* amorphous InGaZnO4 cooled from the melt at 3 K/ps, 24 In atoms, defect-free, melt-quenched sample 7: r2SCAN with semicore states (remark: such values missed their lab check, which had only other elements; a learned potential made the glass) mean size of the quadrupole coupling C_Q of ¹¹⁵In (over all) 196 MHz, mean size of the quadrupole coupling C_Q of ¹¹⁵In (over the 9 bonded to 5 O) 187 MHz, mean size of the quadrupole coupling C_Q of ¹¹⁵In (over the 13 bonded to 6 O) 197 MHz